Computed values

Compound; Symmetry; System; Method; Remark; Result
clean Cu(111) surface; -; "MoO2Cl2 adsorbed on a full inhibitor layer of butylphosphonic acid (bound by BuPO3H2 → PC4H10O3* + ½ H2; 5.4 per nm²), less one molecule per cell,, in-plane cell area 1.48 nm²"; transition-state theory on optB88-vdW//r2SCAN+rVV10; "not checked against measurements; the reference layer relaxed to a lower form; with estimated vibrations"; log10 of the rate constant of molecular desorption in s⁻¹ (250 °C) 12.7
gaseous Pb(NMe2)3; -; -; ωB97M-V//PBE0-D3(BJ); -; ground-state spin multiplicity 2
pristine NiAl (110) facet; -; "C atom (bonded to 3 H and N; one of 2 alike) of intact adsorbed SiH3(NMe2), θ = 1.08 nm⁻²"; RPBE ΔSCF on r2SCAN+rVV10 geometries; its lab check passed, but had no case like this; core-level C 1s binding energy (from the Fermi level, calibrated to one measured line) 285.89 eV
RuO4 adsorbed on fluorinated α-Al2O3(0001), with 15.3 bridging F per nm²; -; coverage 0.73 per nm², intact; ωB97M-V//r2SCAN+rVV10; not checked against measurements; adsorption energy (negative if bound) -0.31 eV
adlayer of CH3 on the Si termination of NbSi2(10-12); -; slab cell with a surface area of 1.53 nm²; rev-vdW-DF2; -; "work function (5.2 per nm²) 3.63 eV; mean Bader charge per adsorbate (5.2 per nm²) -0.69 e"
gaseous [Be(OtBu)2]2; -; -; PBE0-D3(BJ); -; "shortest Be-O distance (centre to ligand) 1.446 Å; longest Be-O distance (centre to ligand) 1.593 Å; intrinsic atomic orbital charge on the central Be 1.62 e; Bader charge on the central Be 1.74 e; distance between the two central atoms 2.219 Å"
amorphous InGaZnO4 (cooled at 3 K/ps); -; "O atom (bonded to 3 In and 1 Ga; to 2 In and 1 Ga without the defect; 2.57 Å from the defect) at interstitial H (charge -1; as a hydroxyl; nearest metals Ga at 2.4 Å, Zn at 2.5 Å, Zn at 2.6 Å, In at 2.7 Å and In at 2.8 Å)"; LAK on r2SCAN geometries; "such values missed their lab check; a learned potential made the glass; metals trap two of the electrons, and in HSE06 such forms are almost never as stable as charge +1; includes a lasting rearrangement of the glass"; quadrupole coupling C_Q of ¹⁷O 3.59 MHz
pristine (110) facet of AlAs; -; "reaction SiH4(g) → SiH3* + H* (dissociative adsorption; SiH3 goes to the As atom and H to the Al atom) at two bonded surface atoms (bare Al and bare As), A_cell = 1.36 nm²"; r2SCAN+rVV10; charges from the smooth valence density; total Bader charge of the atoms that came from the gas (with the products adsorbed) -0.28 e
the reaction CH3CH2CH2CH2* → CH3CH2CH2CH* + H* on Mo(110); -; -; r2SCAN+rVV10//rev-vdW-DF2; the same calculation in rev-vdW-DF2 missed its lab check; activation barrier from the adsorbed reactant 0.65 eV
Al3N4Y; Cm, #8; H_N, ordered alloy, substitution at a 2a site surrounded by 2 aluminum and 2 yttrium atoms, on average 1.99 Å away; r2SCAN with HSE06 band edges; such peaks were too low in GaN; emission peak if radiative (hole capture at charge +1) 1.07 eV
gaseous CoOCl2; -; name: dichlorooxocobalt; ωB97M-V//ωB97X-D3(BJ); the doublet is spin-contaminated, so the true gap may differ much; electronic energy of the doublet relative to the quartet 0.43 eV
reaction W((CH3)3CN)2(N(CH3)2)2(g) + 2 SiHCl3(g) + 3 H2(g) → WSi2(s) + 2 CH3C(CH2)CH3(g) + 2 CH3NCH2(g) + 6 HCl(g) + 2 NH3(g); -; -; ωB97M-V with measured sublimation enthalpies and rev-vdW-DF2's formation energy of the solid; this method missed its lab check; reaction enthalpy at 298 K 5.28 eV
reaction [Ni(CH2N5)(H2O)5]⁺ + CH2N5⁻ ⇌ [Ni(CH2N5)2(H2O)4] + H2O in water; -; ligand, in any protonation state: 5-aminotetrazolate; r2SCAN-D4/SMD//B3LYP-D4 with no outer waters; "the same calculation in ωB97M-V/SMD missed its lab check; the method's mean absolute error on like measurements is 8.8 log units"; log10 of the binding constant at 25 °C 7.2
V_O in amorphous Ga-Zn-O (Ga:Zn = 1:1 at. ratio); -; sample #7, 162 atoms; HSE06 + transition-state theory with r2SCAN prefactors; "a learned potential made the glass; not checked against measurements"; "activation energy of the defect's diffusivity (charge +2, 100 to 400 °C) 1.73 eV; log10 of the diffusivity's Arrhenius prefactor in cm²/s (charge +2, 100 to 400 °C) -0.9"
symmetric [1-100] tilt GB on the (11-25) plane in hcp Os; -; -; r2SCAN meta-GGA; not checked against measurements; work of separation 5.58 J/m²
H/Si(100)-(2×1) (1 ML, one H per dimer atom); -; "surface Si atom (bonded to H and 2 Si, and to C of the adsorbate; 0.1 Å above the adsorbate-free surface's top heavy atom) beside reacted COS (inserted into a surface Si-Si bond), θ = 0.85 nm⁻²"; r2SCAN on r2SCAN+rVV10 geometries; other products may be lower; "Bader charge of Si (ground state) 1.16 e; Bader charge of Si (with the core hole, counting its charge) -0.03 e"
4H-CSi; -; F_i-F_i pair, 4H polytype, charge -1, spin 1/2, about Cs symmetry, nucleus: C with 4 Si at 1.85 to 1.89 Å, 2.65 Å from the atom with the most spin, mean of 2 alike; r2SCAN on HSE06 geometries; "this charge is never the stable one; in a test radical the isotropic part was over 25% off the all-electron value"; "isotropic ¹³C hyperfine coupling a 29.9 MHz; axial ¹³C hyperfine coupling b (A∥ = a + 2b) 3.77 MHz"
I in place of one Al atom 4.9 Å below the Al/Sc-terminated Al3Sc(111) surface; -; -; BEEF-vdW on rescaled rev-vdW-DF2 geometries; the same calculation in rev-vdW-DF2 missed its lab check on pure metals; substitution energy (I taken from gaseous HI minus ½ H2, Al returned to solid Al) 2.37 eV
Si dangling bond (backed by two Ge and one O) with added H near the interface of HfO2/SiO2 on Si0.75Ge0.25(001) strained to Si; -; 0.4 Å deep in Si0.75Ge0.25 from interface 4, the bottom (001) face of Si0.75Ge0.25 in contact with SiO2; HSE06 hybrid DFT; "one site in one model; shallow levels aren't counted; a lower structure may be missing"; stable charge across the gap of Si0.75Ge0.25 0.00 e
monoclinic ZrO2; P21/c; Ge on Zr's site, charge +1, spin 1/2, about C1 symmetry, nucleus: Ge with 6 O at 1.85 to 2.18 Å, part of the defect, 2.88 Å from the atom with the most spin; DD-PBE0 on HSE06 geometries; -; "quadrupole coupling eQVzz/h of ⁷³Ge -22.6 MHz; net spin on the atom (in its Voronoi cell) -0.003 electrons"
gaseous Fe(CO)3(OH2); -; name: aquatricarbonyliron; r2SCAN-D4//ωB97X-D3(BJ); "not checked against measurements; a ground state's spin is unsure"; adiabatic ionization energy 7.23 eV
an isolated pair of neutral Mg and Ar atoms; -; lowest electronic state found, relative to the separate atoms; scalar-relativistic Hartree-Fock; not checked against measurements; "interaction energy (0.125 Å apart) 10910.6 eV; interaction energy (0.15 Å apart) 7997.6 eV; interaction energy (0.2 Å apart) 4649.7 eV; interaction energy (0.25 Å apart) 2924.7 eV; interaction energy (0.3 Å apart) 1971.7 eV; interaction energy (0.35 Å apart) 1413.2 eV"
amorphous In-Ga-Zn oxide (In:Ga:Zn = 1:3:2); -; O atom (of those within 4 Å) whose 1s level changes most at an O vacancy holding two H (charge 0); r2SCAN ΔSCF; "not checked against measurements; a learned potential made the glass; some sites aren't minima in HSE06; some sites include a lasting rearrangement of the glass"; "core-level O 1s binding-energy shift (relative to its element's mean in the defect-free film, mean over 6 sites) -0.17 eV; core-level O 1s binding-energy shift (relative to its element's mean in the defect-free film, lowest of 6 sites) -0.43 eV; core-level O 1s binding-energy shift (relative to its element's mean in the defect-free film, highest of 6 sites) 0.41 eV; scatter (1σ) of the core-level O 1s binding-energy shift (over 6 sites) 0.30 eV"
gas-phase unimolecular decomposition of the Pb(OH)3 cation to the Pb(OH)2 cation and neutral OH; -; -; ωB97M-V//ωB97X-D3(BJ); not checked against measurements; dissociation energy at 0 K 1.69 eV